Computed values

(2×2) phase of fcc-site O on Ir(111) at 1/4 ML coverage, O atom (bonded to Mo, and to Ir of the surface) of intact adsorbed MoO2Cl2, surface coverage 0.98 nm⁻² by r2SCAN ΔSCF on r2SCAN+rVV10 geometries (remark: not checked against measurements; a bond of the surface opens) -> core-level O 1s binding-energy shift (relative to O bonded to Mo in gaseous MoO2Cl2, after adding the adsorbate-free surface's work function) -2.91 eV, initial-state part of the O 1s shift (relative to O bonded to Mo in gaseous MoO2Cl2, after adding the adsorbate-free surface's work function) 0.05 eV, final-state (screening) part of the O 1s shift (relative to O bonded to Mo in gaseous MoO2Cl2, after adding the adsorbate-free surface's work function) -2.96 eV
SiO2 film on (11-20)-oriented 4H-SiC, O atom (bonded to 2 Si at 1.63 to 1.64 Å with an angle of 138°; 2.7 Å from the defect's centre; 3.7 Å into the amorphous SiO2 from the interface) at interstitial C (charge 0; 4.7 Å into the amorphous SiO2 from the interface) in a stack by PBEsol ΔSCF on HSE06 geometries (remark: atoms' shifts narrowly missed their lab check; one small model of the interface) -> core-level O 1s binding-energy shift (relative to the mean line inside the amorphous SiO2 without the defect) -0.06 eV, initial-state part of the O 1s shift (relative to the mean line inside the amorphous SiO2 without the defect) 0.26 eV, final-state (screening) part of the O 1s shift (relative to the mean line inside the amorphous SiO2 without the defect) -0.32 eV
amorphous InGaZnO_x (In/Ga/Zn molar ratio 10/1/1), O atom (of a hydroxyl; neighbours In at 2.17 Å (which has 5 O), In at 2.20 Å (6 O), In at 2.31 Å (6 O); H at 0.971 Å; 0.97 Å from the defect) at interstitial H (charge -1; as a hydroxyl; nearest metals In at 2.5 Å, In at 2.6 Å, In at 2.8 Å, In at 2.8 Å and Zn at 3.4 Å) by LAK ΔSCF on r2SCAN geometries (remark: a learned potential made the glass; it may ionize in a larger cell; metals trap two of the electrons, and in HSE06 such forms are almost never as stable as charge +1; without the cell's charged background, about 0.2 eV higher per unit of positive charge) -> core-level O 1s binding-energy shift (relative to its element's mean in the defect-free film) 2.10 eV
amorphous InGaZnO_x (In/Ga/Zn molar ratio 2/2/1), O atom (neighbours Ga at 1.81 Å (which has 4 O), In at 2.01 Å (5 O), Zn at 2.07 Å (4 O)), pristine, quenched model 4 by r2SCAN ΔSCF (remark: not checked against measurements; a learned potential made the glass) -> core-level O 1s binding-energy shift (relative to its element's mean in the defect-free film) -0.12 eV
amorphous InGaZnO4 of low density (5.53 g/cm³), O atom (neighbours Zn at 2.03 Å (which has 4 O), In at 2.05 Å (4 O), In at 2.10 Å (5 O); 2.81 Å from the defect) at an O vacancy holding one H (charge +1; as H on metal; the missing O was bonded to 3 In and 1 Ga; nearest metals Ga at 1.9 Å, In at 2.3 Å, In at 2.4 Å, In at 2.5 Å and In at 3.0 Å) by LAK ΔSCF on r2SCAN geometries (remark: not checked against measurements; a learned potential made the glass; without the cell's charged background, about 0.2 eV higher per unit of positive charge) -> core-level O 1s binding-energy shift (relative to its element's mean in the defect-free film) 0.29 eV
amorphous SiO2 on β-Ga2O3(010), O atom (bonded to 3 Ga at 1.83 to 1.93 Å; 5.3 Å into the β-Ga2O3 from the interface) in a stack by r2SCAN ΔSCF on HSE06 geometries (remark: atoms' shifts narrowly missed their lab check; one small model of the interface) -> core-level O 1s binding-energy shift (relative to the mean line inside the β-Ga2O3) 0.10 eV
SiO2 on Si(001) (model 2), O atom (bonded to 2 Si at 1.61 to 1.62 Å with an angle of 133°; 2.2 Å from the defect's centre; 5.2 Å into the amorphous SiO2 from the interface) at an O vacancy (charge 0; 3.9 Å into the amorphous SiO2 from the interface) in a stack by r2SCAN ΔSCF on HSE06 geometries (remark: atoms' shifts narrowly missed their lab check; one small model of the interface) -> core-level O 1s binding-energy shift (relative to the same atom without the defect) -0.14 eV
α-cristobalite SiO2(101) slab with single (Q3) silanols at a coverage of 4.9 nm⁻², O atom (in C4H10AlO4; bonded to C and O; accepting an H bond from O) of the adsorbed product of the step O-AlMe(OiPr)* + O3 → O-Al(OiPr)(OOOMe)* (earlier: AlMe2(OiPr) monomer binds at O-H and loses Me as CH4), surface coverage 0.61 nm⁻² by HSE06 ΔSCF on r2SCAN+rVV10 geometries (remark: not checked against measurements; the product may have lower forms; less sure, as electrons probably drifted into a level that the hole pulls down) -> core-level O 1s binding-energy shift (relative to O bonded to O in gaseous O3) -1.99 eV
amorphous In-Ga-Zn oxide (In:Ga:Zn = 3:1:1), O atom (neighbours In at 2.12 Å (which has 6 O), In at 2.14 Å (6 O), In at 2.18 Å (5 O), In at 2.28 Å (4 O); 3.66 Å from the defect) at an O vacancy (charge 0; the missing O was bonded to 3 In; nearest metals In at 1.7 Å, In at 2.0 Å, In at 2.6 Å, Zn at 3.3 Å and In at 3.6 Å) by LAK ΔSCF on r2SCAN geometries (remark: not checked against measurements; a learned potential made the glass) -> core-level O 1s binding-energy shift (relative to its element's mean in the defect-free film) -0.45 eV
amorphous Al2O3 on amorphous SiO2, O atom (bonded to 1 Si at 1.65 Å and 2 Al at 1.79 to 1.80 Å; 1.6 Å into the amorphous Al2O3 from the interface) in a stack by PBEsol ΔSCF on HSE06 geometries (remark: atoms' shifts narrowly missed their lab check; one small model of the interface) -> core-level O 1s binding-energy shift (relative to the mean line inside the amorphous Al2O3) 1.25 eV, initial-state part of the O 1s shift (relative to the mean line inside the amorphous Al2O3) 0.90 eV, final-state (screening) part of the O 1s shift (relative to the mean line inside the amorphous Al2O3) 0.35 eV
amorphous Ga-Zn oxide (Ga:Zn = 5:1), O atom (of those within 4 Å) whose 1s level changes most at an O vacancy holding one H (charge -1; with two electrons trapped on metals) by LAK ΔSCF on r2SCAN geometries (remark: not checked against measurements; a learned potential made the glass; without the cell's charged background, about 0.2 eV higher per unit of positive charge; most sites are probably less stable than at charge +1) -> core-level O 1s binding-energy shift (relative to its element's mean in the defect-free film, mean over 6 sites) -0.47 eV, core-level O 1s binding-energy shift (relative to its element's mean in the defect-free film, lowest of 6 sites) -1.19 eV, core-level O 1s binding-energy shift (relative to its element's mean in the defect-free film, highest of 6 sites) 0.25 eV
bare Ru(0001) surface, O atom (in C5H7CuO2; bonded to C, and to Ru of the surface) of the adsorbed product of the step Cu(acac)2 → Cu(acac)* + acac*, surface coverage 0.99 nm⁻² by RPBE ΔSCF on r2SCAN+rVV10 geometries (remark: not checked against measurements; the product may have lower forms) -> core-level O 1s binding-energy shift (relative to O bonded to 2 H in gaseous H2O, after adding the adsorbate-free surface's work function) -4.30 eV
tetragonal rutile O2Sn, Sb–Zn defect pair (Sb_{Sn}–Zn_{Sn}), charge -1, atom: O with 1 Sb at 1.94 Å, 1 Sn at 2.04 Å and 1 Zn at 2.18 Å, 1.9 Å from the defect by r2SCAN ΔSCF (remark: such values missed their lab check) -> core-level O 1s binding-energy shift (relative to the perfect crystal) -0.64 eV, initial-state part of the O 1s shift (relative to the perfect crystal) -0.62 eV, final-state (screening) part of the O 1s shift (relative to the perfect crystal) -0.02 eV
a-HfO2/ML-MoS2, O atom (bonded to 1 H at 1.01 Å and 3 Hf at 2.23 to 2.28 Å; bonded to the added H; 3.7 Å into the amorphous HfO2 from the interface) at interstitial H (charge +1; 3.7 Å into the amorphous HfO2 from the interface) in a stack by HSE06 ΔSCF on HSE06+D3(BJ) geometries (remark: atoms' shifts narrowly missed their lab check; one small model of the interface) -> core-level O 1s binding-energy shift (relative to the mean line inside the amorphous HfO2 without the defect) 1.22 eV
am-HfO2 with a surface OH concentration of 6.7 per nm², O atom (in Cl2HHfO; bonded to H and Hf, and to Hf of the surface; accepting an H bond from O) of the adsorbed product of the step O-HfCl3* + H2O → O-HfCl2(OH)* + HCl (earlier: HfCl4 binds at O-H and loses Cl as HCl), surface coverage 0.84 nm⁻² by r2SCAN ΔSCF on r2SCAN+rVV10 geometries (remark: not checked against measurements; one small patch, and a learned potential made the glass; the product may have lower forms) -> core-level O 1s binding-energy shift (relative to O bonded to 2 H in gaseous H2O) -3.42 eV, initial-state part of the O 1s shift (relative to O bonded to 2 H in gaseous H2O) -0.12 eV, final-state (screening) part of the O 1s shift (relative to O bonded to 2 H in gaseous H2O) -3.30 eV
α-Al2O3 (R-3c), Pd on Al's site, charge -3, atom: O with 3 Al at 1.76 to 1.82 Å and 1 Pd at 2.10 Å, 2.1 Å from the defect by PBEsol ΔSCF on r2SCAN geometries (remark: such values missed their lab check) -> core-level O 1s binding-energy shift (relative to the perfect crystal) -2.02 eV
a-HfO2/a-InGaZnO4 stack, O atom (bonded to 2 Zn at 1.87 to 1.96 Å and 1 In at 2.07 Å; 1.7 Å from the defect's centre; at the interface) at interstitial H (charge +1; 1.7 Å into the amorphous HfO2 from the interface) in a stack by HSE06 ΔSCF (remark: atoms' shifts narrowly missed their lab check; one small model of the interface) -> core-level O 1s binding-energy shift (relative to the mean line inside the amorphous InGaZnO4 without the defect) -0.44 eV
monoclinic ZrO2 (P21/c), Al on Zr's site, charge -1, atom: O with 1 Al at 2.04 Å and 3 Zr at 2.14 to 2.29 Å, 2.0 Å from the defect by HSE06 ΔSCF on r2SCAN geometries (remark: such values missed their lab check) -> core-level O 1s binding-energy shift (relative to the same site in the perfect crystal) -0.47 eV, core-level O 1s binding-energy shift (relative to the mean over O's sites in the perfect crystal) -0.22 eV
amorphous In-Zn oxide (In:Zn = 1:1), O atom (neighbours Zn at 1.97 Å (which has 3 O), In at 2.08 Å (5 O), In at 2.11 Å (5 O), Zn at 2.30 Å (5 O); 2.43 Å from the defect) at an O vacancy holding one H (charge +1; as H on metal; the missing O was bonded to 1 In and 3 Zn; nearest metals Zn at 1.9 Å, Zn at 2.0 Å, Zn at 2.1 Å, Zn at 2.7 Å and In at 3.0 Å) by HSE06 ΔSCF on r2SCAN geometries (remark: not checked against measurements; a learned potential made the glass; includes a lasting rearrangement of the glass; without the cell's charged background, about 0.2 eV higher per unit of positive charge) -> core-level O 1s binding-energy shift (relative to its element's mean in the defect-free film) 0.35 eV
amorphous InGaZnO_x (In/Ga/Zn molar ratio 4/1/1), O atom (of a hydroxyl; neighbours In at 2.12 Å (which has 6 O), Zn at 2.13 Å (5 O), In at 2.31 Å (6 O); H at 0.973 Å; 0.97 Å from the defect) at interstitial H (charge -1; as a hydroxyl; nearest metals In at 2.5 Å, Zn at 2.6 Å, In at 2.7 Å, In at 2.7 Å and In at 3.0 Å) by HSE06 ΔSCF on r2SCAN geometries (remark: a learned potential made the glass; it may ionize in a larger cell; metals trap two of the electrons, and in HSE06 such forms are almost never as stable as charge +1; without the cell's charged background, about 0.2 eV higher per unit of positive charge) -> core-level O 1s binding-energy shift (relative to its element's mean in the defect-free film) 0.87 eV
monoclinic ZrO2(010) between TiN(001) electrodes with 5.5 more O per nm², O atom (bonded to 5 Ti at 2.08 to 2.33 Å; 0.1 Å from the defect's centre; in the electrode's outer plane) at an N vacancy (in the electrode's outer plane) in a stack by PBEsol ΔSCF on r2SCAN geometries (remark: atoms' shifts narrowly missed their lab check; one small model of the interface; includes a wider rearrangement of the stack; atoms move off their sites) -> core-level O 1s binding-energy shift (relative to the same atom without the defect) 0.44 eV, initial-state part of the O 1s shift (relative to the same atom without the defect) 0.82 eV, final-state (screening) part of the O 1s shift (relative to the same atom without the defect) -0.38 eV
a-ZrO2/a-Al2O3 stack, O atom (bonded to 3 Al at 1.80 to 1.94 Å; 2.4 Å from the defect's centre; 2.7 Å into the amorphous Al2O3 from the interface) at an O vacancy (charge 0; 3.1 Å into the amorphous Al2O3 from the interface) in a stack by PBEsol ΔSCF on HSE06 geometries (remark: atoms' shifts narrowly missed their lab check; one small model of the interface; includes a wider rearrangement of the stack; includes this model's interface dipole) -> core-level O 1s binding-energy shift (relative to the mean line inside the amorphous ZrO2 without the defect) 0.48 eV, initial-state part of the O 1s shift (relative to the mean line inside the amorphous ZrO2 without the defect) -0.36 eV, final-state (screening) part of the O 1s shift (relative to the mean line inside the amorphous ZrO2 without the defect) 0.84 eV
Al2O3 (amorphous) on (11-20) ZnO, O atom (bonded to 4 Zn at 1.97 to 1.98 Å; 5.6 Å into the ZnO from the interface) in a stack by PBEsol ΔSCF on HSE06 geometries (remark: atoms' shifts narrowly missed their lab check; one small model of the interface) -> core-level O 1s binding-energy shift (relative to the mean line inside the ZnO) -0.01 eV, initial-state part of the O 1s shift (relative to the mean line inside the ZnO) -0.01 eV, final-state (screening) part of the O 1s shift (relative to the mean line inside the ZnO) 0.00 eV
SiO2 on Si0.75Ge0.25(110) pseudomorphic to Si, O atom (bonded to 2 Si at 1.62 to 1.64 Å with an angle of 151°; 0.5 Å into the amorphous SiO2 from the interface) in a stack by r2SCAN ΔSCF on HSE06 geometries (remark: atoms' shifts narrowly missed their lab check; one small model of the interface) -> core-level O 1s binding-energy shift (relative to the mean line inside the amorphous SiO2) -0.98 eV